Computed values

r²SCAN+rVV10 predicts that monoclinic ordered Ba0.5Ca0.5Te (No. 12) has a rate of change of the band gap with pressure of -74.2 meV/GPa, a calculated change in band gap per unit volumetric strain of 2.63 eV, a calculated aV (lowest direct gap) of 2.02 eV and a K of 35.5 GPa.
r²SCAN+rVV10 gives monoclinic ordered Hf0.5Ti0.5S2 (No. 10) a hole effective mass along [001] of 0.28 m0, a hole effective mass along the a axis of 2.0 m0 and a hole effective mass along [010] of 2.0 m0.
r²SCAN+rVV10 predicts that tetragonal Cs2TcBr5F (No. 107) has a formation energy per atom of -1.6 eV atom⁻¹.
r2SCAN gives GdCl2F (C2/c) a Weiss constant θ of -0.15 K.
HSE06 predicts that triclinic C7H7Cl5Ru (No. 2) has a calculated Eg (direct) of 3.57 eV and a calculated fundamental gap including spin–orbit effects of 3.56 eV.
r2SCAN predicts that ScSbO3 (C2/c) has a C11 of 161 GPa, a C12 of 24.8 GPa, a C13 of 59.2 GPa, a C22 of 101 GPa, a C23 of 40.4 GPa and a C33 of 195 GPa.
r2SCAN gives orthorhombic Rh5GeSi2 (No. 55) a Drude plasma frequency of 2.69 eV, a root-mean-square Fermi velocity of 2.62 ×10⁵ m/s, a ρλ of 19.6 ×10⁻¹⁶ Ω m², an ωp,min of 2.12 eV, a Drude plasma energy (maximum over directions) of 2.96 eV and a resistivity scaling figure of merit ρλ for the best axis of 16.4 ×10⁻¹⁶ Ω m².
r²SCAN+U predicts that monoclinic Ba3YU2O9 (No. 8) has a hole effective mass along [010] of 7.7 m0.